Computed values

Calculations on the (110) surface of B2 RhGa in Pm-3m (sites: 2) with RPA, on RPBE's structures yield a RPA adsorption energy of H of -0.19 eV.
Calculations on a rhombohedral TiHfN2(10-14) slab in R-3m (sites: 1) with RPA, on RPBE's structures yield a RPA adsorption energy of H of -0.28 eV.
With RPA, on RPBE's structures, we obtain for the (001) surface of Pd5Ag6Sb in P4/mmm (sites: 2) a RPA adsorption energy of H of 0.20 eV, an adsorption energy of CO in the random phase approximation of -0.12 eV and a RPA adsorption energy of H relative to that of CO of 0.32 eV.
With RPA, on RPBE's structures, we obtain for the (0001) surface of ZrNbRh6 in P63/mmc a RPA adsorption energy of H of -0.83 eV.